First-principles data

| compound | space group | system | method | remark | result |
|---|---|---|---|---|---|
| β-trisilicon tetranitride | P63/m | Ga-on-Si substitution (Ga_Si), neutral, 1 unpaired electron, 1e20 defects/cm³ | r2SCAN + T-matrix and Boltzmann transport | this method missed its lab check; leaves out scattering by the defect's spin or reorientation; this method makes the pure crystal's conductivity far too high; sensitive to a small gap between the defect's levels | mean phonon relaxation rate due to defect scattering at 2 THz 1.5 ns⁻¹; mean phonon relaxation rate due to defect scattering at 3 THz 24 ns⁻¹; mean phonon relaxation rate due to defect scattering at 4 THz 75 ns⁻¹; mean phonon relaxation rate due to defect scattering at 6 THz 230 ns⁻¹; mean phonon relaxation rate due to defect scattering at 8 THz 180 ns⁻¹; mean phonon relaxation rate due to defect scattering at 12 THz 140 ns⁻¹ |
| zinc-blende carborundum | - | Cl-on-C substitution (Cl_C), charge +2, 1 unpaired electron, no free-carrier scattering, 1e20 defects/cm³ | r2SCAN + T-matrix and Boltzmann transport | this method missed its lab check on dopants that give free carriers; the defect's scattering is probably a little low; leaves out scattering by the defect's spin or reorientation | mean phonon relaxation rate due to defect scattering at 2 THz 0.23 ns⁻¹; mean phonon relaxation rate due to defect scattering at 3 THz 1.6 ns⁻¹; mean phonon relaxation rate due to defect scattering at 4 THz 8.8 ns⁻¹; mean phonon relaxation rate due to defect scattering at 6 THz 320 ns⁻¹; mean phonon relaxation rate due to defect scattering at 8 THz 140 ns⁻¹; mean phonon relaxation rate due to defect scattering at 12 THz 97 ns⁻¹ |
| 2H-aluminium nitride | - | Ru-on-Al substitution (Ru_Al), charge -2, 3 unpaired electrons, no free-carrier scattering, 1e20 defects/cm³ | HSE06 (partly with r2SCAN force constants) + T-matrix and Boltzmann transport | the same calculation in r2SCAN missed its lab check on dopants that give free carriers; the defect's scattering is probably a little low; leaves out scattering by the defect's spin or reorientation | mean phonon relaxation rate due to defect scattering at 2 THz 5.2 ns⁻¹; mean phonon relaxation rate due to defect scattering at 3 THz 500 ns⁻¹; mean phonon relaxation rate due to defect scattering at 4 THz 58 ns⁻¹; mean phonon relaxation rate due to defect scattering at 6 THz 120 ns⁻¹; mean phonon relaxation rate due to defect scattering at 8 THz 160 ns⁻¹; mean phonon relaxation rate due to defect scattering at 12 THz 160 ns⁻¹ |
| ZB gallium(III) arsenide | - | Cr in an interstitial position (Cr_i), charge +1, 5 unpaired electrons, no free-carrier scattering, 1e20 defects/cm³ | PBEsol (partly with r2SCAN force constants) + T-matrix and Boltzmann transport | the same calculation in r2SCAN missed its lab check on dopants that give free carriers; the defect's scattering is probably a little low; leaves out scattering by the defect's spin or reorientation | mean phonon relaxation rate due to defect scattering at 0.5 THz 0.039 ns⁻¹; mean phonon relaxation rate due to defect scattering at 1 THz 1.3 ns⁻¹; mean phonon relaxation rate due to defect scattering at 1.5 THz 47 ns⁻¹; mean phonon relaxation rate due to defect scattering at 2 THz 71 ns⁻¹; mean phonon relaxation rate due to defect scattering at 3 THz 50 ns⁻¹; mean phonon relaxation rate due to defect scattering at 4 THz 74 ns⁻¹ |
| wurtzite zinc(II) oxide | P63mc | Na in an interstitial position (Na_i), charge +1, no free-carrier scattering, 1e20 defects/cm³ | r2SCAN + T-matrix and Boltzmann transport | this method missed its lab check on dopants that give free carriers; the defect's scattering is probably a little low; the longest shear waves are probably too slow | mean phonon relaxation rate due to defect scattering at 0.5 THz 0.047 ns⁻¹; mean phonon relaxation rate due to defect scattering at 1 THz 0.65 ns⁻¹ |
| B3 aluminium antimonide | - | Fe in an interstitial position (Fe_i), neutral, 2 unpaired electrons, 1e20 defects/cm³ | PBEsol (partly with r2SCAN force constants) + T-matrix and Boltzmann transport | the same calculation in r2SCAN missed its lab check; leaves out scattering by the defect's spin or reorientation | mean phonon relaxation rate due to defect scattering at 0.5 THz 0.077 ns⁻¹; mean phonon relaxation rate due to defect scattering at 1 THz 2.0 ns⁻¹; mean phonon relaxation rate due to defect scattering at 1.5 THz 33 ns⁻¹; mean phonon relaxation rate due to defect scattering at 2 THz 34 ns⁻¹; mean phonon relaxation rate due to defect scattering at 3 THz 65 ns⁻¹ |
| zinc-blende GeSi | - | Rh-on-Ge substitution (Rh_Ge), ordered model, neutral, 1 unpaired electron, 1e20 defects/cm³ | PBEsol (partly with r2SCAN force constants) + T-matrix and Boltzmann transport | the same calculation in r2SCAN missed its lab check; leaves out scattering by the defect's spin or reorientation; rough, as its electronic state depends on the k-points; the real, disordered material conducts heat much less well | mean phonon relaxation rate due to defect scattering at 0.5 THz 0.24 ns⁻¹; mean phonon relaxation rate due to defect scattering at 1 THz 7.8 ns⁻¹; mean phonon relaxation rate due to defect scattering at 1.5 THz 290 ns⁻¹; mean phonon relaxation rate due to defect scattering at 2 THz 66 ns⁻¹; mean phonon relaxation rate due to defect scattering at 3 THz 74 ns⁻¹; mean phonon relaxation rate due to defect scattering at 4 THz 69 ns⁻¹ |
| ZnInGaO4 | R3m | Pt on Ga's site, ordered model, neutral, 1 unpaired electron, 1e20 defects/cm³ | HSE06 (partly with r2SCAN force constants) + T-matrix and Boltzmann transport | the same calculation in r2SCAN missed its lab check; leaves out scattering by the defect's spin or reorientation; the real, disordered material conducts heat much less well | mean phonon relaxation rate due to defect scattering at 0.5 THz 0.058 ns⁻¹; mean phonon relaxation rate due to defect scattering at 1 THz 1.3 ns⁻¹; mean phonon relaxation rate due to defect scattering at 1.5 THz 16 ns⁻¹; mean phonon relaxation rate due to defect scattering at 2 THz 130 ns⁻¹; mean phonon relaxation rate due to defect scattering at 3 THz 56 ns⁻¹; mean phonon relaxation rate due to defect scattering at 4 THz 72 ns⁻¹ |
| diamond-cubic Ge | Fd-3m | Ta on Ge's site, charge +1, Ta relaxed off the site, like an interstitial beside a vacancy, no free-carrier scattering, 1e20 defects/cm³ | r2SCAN + T-matrix and Boltzmann transport | this method missed its lab check on dopants that give free carriers | mean phonon relaxation rate due to defect scattering at 0.5 THz 0.098 ns⁻¹; mean phonon relaxation rate due to defect scattering at 1 THz 2.0 ns⁻¹; mean phonon relaxation rate due to defect scattering at 1.5 THz 30 ns⁻¹; mean phonon relaxation rate due to defect scattering at 2 THz 87 ns⁻¹; mean phonon relaxation rate due to defect scattering at 3 THz 140 ns⁻¹; mean phonon relaxation rate due to defect scattering at 4 THz 180 ns⁻¹ |
| monoclinic gallia | - | W-on-Ga substitution (W_Ga), octahedral Ga site, charge +2, 1 unpaired electron, no free-carrier scattering, 1e20 defects/cm³ | HSE06 (partly with r2SCAN force constants) + T-matrix and Boltzmann transport | the same calculation in r2SCAN missed its lab check on dopants that give free carriers; the defect's scattering is probably a little low; leaves out scattering by the defect's spin or reorientation; the longest shear waves are probably too slow | mean phonon relaxation rate due to defect scattering at 1 THz 0.57 ns⁻¹ |